formula	symmetry	method	abs. cross section per particle volume (small sphere in water, 400–700 nm) [μm²/μm³]	abs. cross section per particle volume (small sphere in water, 700–1350 nm) [μm²/μm³]
Ti5Mn3	P4/mmm	r²SCAN	9.2	4.0
BiHgN	C2/m	r2SCAN+rVV10	9.6	3.2
Sc2Pt2In3Al	Cm	r²SCAN	16	5.0
BaAuZnSn2	I-4m2	r²SCAN	14	7.5